DFT results

r2SCAN+rVV10 shifted to the HSE06 gap run on SrSiS3 (space group P21/c, #14) finished: threshold energy for direct absorption of 1 per micrometer = 4.34 eV, calculated E_onset − Eg = 0.18 eV, threshold energy for direct absorption of 10 per micrometer = 4.74 eV, α_dir(589 nm) = 0.00 per μm, limiting efficiency of a 0.5-micrometre-thick solar cell based on the direct absorption spectrum = 0.0 %
r2SCAN shifted to the HSE06 gap + spin-orbit coupling run on Cs2PbMgBr6 (space group Fm-3m, #225) finished: long-wavelength refractive index = 1.93, ε∞ = 3.71, refractive index n (λ = 589 nm) = 2.01, Abbe number Vd = 15, threshold energy for direct absorption of 1 per micrometer = 3.73 eV, calculated E_onset − Eg = 0.30 eV
r2SCAN meta-GGA run on NbIrPd (space group Cmcm) finished: interband part of Im ε(ω) at a photon energy of 3 eV = 31, interband part of Im ε(ω) at a photon energy of 5 eV = 12
r2SCAN meta-GGA run on CaAu8In2 (space group C2/m) finished: density of electronic states at εF = 0.25 per eV per atom